SrCaMg2Si2 (space group P-3m1) | r2SCAN meta-GGA | DOS at the Fermi level 0.090 per eV per atom
Na<sub>3</sub>Ce<sub>3</sub>PaS<sub>8</sub> (space group R-3m) | r2SCAN+rVV10 | mean atoms-in-molecules (AIM) basin volume for Na 9.5 Å^3 | mean atoms-in-molecules (AIM) basin volume for Ce 20.6 Å^3 | mean atoms-in-molecules (AIM) basin volume for Pa 19.9 Å^3 | mean atoms-in-molecules (AIM) basin volume for S 34.5 Å^3
ZnAl<sub>4</sub>O<sub>7</sub> (space group C2/c) | r2SCAN meta-GGA | electron effective mass at 24° from the normal to the ab plane 0.40 mₑ | b-axis electron effective mass 0.43 mₑ | electron mass 6° off the [10−1] direction 0.44 mₑ
FeCo<sub>6</sub>Pt (space group C2/m) | r2SCAN meta-GGA | magnetic moment 1.82 μB/atom
CsKSiTeS<sub>2</sub> (space group C2/m) | r2SCAN+rVV10 | main component V<sub>zz</sub> of the EFG tensor at Cs 2.79 ×10²¹ V/m² | electric field gradient asymmetry η at the cesium nucleus 0.16 | magnitude of C<sub>Q</sub>(Cs) 0.231 MHz | maximum cesium nuclear quadrupole resonance (NQR) frequency 0.049 MHz | main component V<sub>zz</sub> of the EFG tensor at K 1.38 ×10²¹ V/m² | electric field gradient asymmetry η at the potassium nucleus 0.55
La3CuSi2 (space group Pnma) | r2SCAN meta-GGA | magnetic moment 0.31 μB/atom
CaNiC2 (space group Amm2) | r2SCAN meta-GGA | mean atoms-in-molecules (AIM) basin volume for Ca 12.1 Å^3 | mean atoms-in-molecules (AIM) basin volume for Ni 13.7 Å^3 | mean atoms-in-molecules (AIM) basin volume for C 12.0 Å^3
Tl2Ag2ZrS4 (space group C2/m) | r2SCAN meta-GGA | m<sub>h</sub>* (∥ b) 0.56 mₑ | m* of holes at 8° from the normal to (100) 0.81 mₑ | hole effective mass m<sub>h</sub>* at 8° from [001] 2.0 mₑ
MgMnTe4 (space group P21/c) | r2SCAN+rVV10 | elastic constant C<sub>44</sub> 28.4 GPa | elastic constant C<sub>55</sub> 27.8 GPa | elastic constant C<sub>66</sub> 27.7 GPa | elastic constant C<sub>15</sub> -0.8 GPa | elastic constant C<sub>25</sub> 0.8 GPa | elastic constant C<sub>35</sub> 0.2 GPa
Ba3CuU2S9 (space group Cm) | r2SCAN+rVV10 | main component V<sub>zz</sub> of the EFG tensor at Cu 10.1 ×10²¹ V/m² | electric field gradient asymmetry η at the copper nucleus 0.04 | magnitude of C<sub>Q</sub>(Cu) 53.9 MHz | maximum copper nuclear quadrupole resonance (NQR) frequency 27.0 MHz
Pd7InGa2 (space group I4/mmm) | r2SCAN meta-GGA | mean atoms-in-molecules (AIM) basin volume for Pd 17.7 Å^3 | mean atoms-in-molecules (AIM) basin volume for In 14.8 Å^3 | mean atoms-in-molecules (AIM) basin volume for Ga 11.5 Å^3
PtAg4Au3 (space group C2/m) | r2SCAN meta-GGA | Ag–Ag nearest-neighbor distance 2.85 angstrom | Au–Au nearest-neighbor distance 2.85 angstrom | Pt–Ag nearest-neighbor distance 2.86 angstrom | Pt–Au nearest-neighbor distance 2.86 angstrom
Ca3Zn4 (space group Cmcm) | r2SCAN meta-GGA | ΔE<sub>f</sub> -0.28 eV per atom
TcO<sub>2</sub>F<sub>3</sub> (space group P-1) | r2SCAN+rVV10 | average QTAIM charge of Tc 2.86 e | average QTAIM charge of O -0.54 e | average QTAIM charge of F -0.59 e
NdUBr<sub>6</sub> (space group Amm2) | r2SCAN+rVV10 | m<sub>h</sub>* (∥ b) 0.70 mₑ
Ce2(CN2)N2 (space group P-3m1) | r2SCAN meta-GGA | Ce 5d electron count per atom (filled states) 1.8 | occupied Ce 5d band center relative to the valence band maximum -3.29 eV | Ce 4f electron count per atom (filled states) 0.9 | occupied Ce 4f band center relative to the valence band maximum -1.27 eV | C 2p electron count per atom (filled states) 1.9 | occupied C 2p band center relative to the valence band maximum -5.54 eV
Bi<sub>4</sub>V<sub>2</sub>O<sub>11</sub> (space group P2<sub>1</sub>/c) | HSE06 hybrid DFT | calculated E<sub>g</sub> 3.55 eV
CaMg4Si2 (space group P42/mnm) | r2SCAN meta-GGA | main component V<sub>zz</sub> of the EFG tensor at Ca 0.61 ×10²¹ V/m² | electric field gradient asymmetry η at the calcium nucleus 0.21 | magnitude of C<sub>Q</sub>(Ca) 0.606 MHz | maximum calcium nuclear quadrupole resonance (NQR) frequency 0.129 MHz | main component V<sub>zz</sub> of the EFG tensor at Mg 0.75 ×10²¹ V/m² | electric field gradient asymmetry η at the magnesium nucleus 0.92
CaCTeO5 (space group Pbca) | r2SCAN shifted to the HSE06 gap | E<sub>onset</sub> (direct absorption, α = 1/μm) 5.54 eV | calculated offset of the absorption onset above the band gap 0.06 eV | E<sub>onset</sub> (direct absorption, α = 10/μm) 5.85 eV | direct-transition absorption coefficient α(589 nm) 0.00 per μm | ideal solar cell efficiency for a 0.5 μm thick absorber with direct absorption only 0.0 %
SbPF<sub>6</sub> (space group Pm) | r2SCAN+rVV10 | elastic constant C<sub>44</sub> 7.7 GPa | elastic constant C<sub>55</sub> 15.4 GPa | elastic constant C<sub>66</sub> 3.7 GPa | elastic constant C<sub>15</sub> -3.5 GPa | elastic constant C<sub>25</sub> 3.2 GPa | elastic constant C<sub>35</sub> -24.1 GPa
Sc4ZrIn5 (space group P4/mmm) | r2SCAN meta-GGA | mean imaginary part of the interband dielectric function from 800 to 2500 nm 24
Na<sub>3</sub>Cr<sub>3</sub>TiO<sub>8</sub> (space group R-3m) | r2SCAN+U | Weiss temperature -98 K
Cu<sub>5</sub>FeCl<sub>12</sub> (space group P-1) | r2SCAN+U+rVV10 | calculated E<sub>g</sub> 0.71 eV
CsK<sub>4</sub>ReO<sub>6</sub> (space group C2/m) | r2SCAN meta-GGA | electron mass 8° off the [10−1] direction 1.1 mₑ | electron mass 7° off the [101] direction 1.5 mₑ | b-axis electron effective mass 2.9 mₑ
AgSnSbSe<sub>3</sub> (space group P2<sub>1</sub>/m) | r2SCAN+rVV10 | m<sub>h</sub>* (∥ b) 0.37 mₑ | hole mass along an axis tilted 11° from [10−1] 0.41 mₑ | hole mass along an axis tilted 6° from [101] 0.69 mₑ
CeCu3Cr4O12 (space group Im-3) | r2SCAN+U | ΔE<sub>f</sub> -2.04 eV per atom
Sc3CoSi2 (space group Pnma) | HSE06 hybrid DFT | calculated E<sub>g</sub> 0.00 eV
NbNi4In (space group Cmcm) | r2SCAN meta-GGA | plasma frequency 3.10 eV | root-mean-square Fermi velocity 4.27 ×10⁵ m/s | ρ·λ 23.2 ×10⁻¹⁶ Ω m² | ω<sub>p</sub>,min 2.35 eV | maximum plasma energy ħω_p 3.71 eV | ρλ along the most favorable axis 16.4 ×10⁻¹⁶ Ω m²
Rb3TlNp3S8 (space group R-3m) | r2SCAN+rVV10 | magnetic moment 0.60 μB/atom
SrAu<sub>2</sub>In<sub>6</sub> (space group P4/mmm) | r2SCAN meta-GGA | DOS at the Fermi level 0.43 per eV per atom
GaTi<sub>4</sub>N<sub>2</sub>S (space group P-6m2) | r2SCAN meta-GGA | main component V<sub>zz</sub> of the EFG tensor at Ga -15.3 ×10²¹ V/m² | electric field gradient asymmetry η at the gallium nucleus 0.00 | magnitude of C<sub>Q</sub>(Ga) 63.3 MHz | maximum gallium nuclear quadrupole resonance (NQR) frequency 31.6 MHz | main component V<sub>zz</sub> of the EFG tensor at N 0.13 ×10²¹ V/m² | electric field gradient asymmetry η at the nitrogen nucleus 0.00
Tl<sub>3</sub>Bi<sub>3</sub>TiS<sub>8</sub> (space group R-3m) | r2SCAN+rVV10 | V/N 26.9 A^3/atom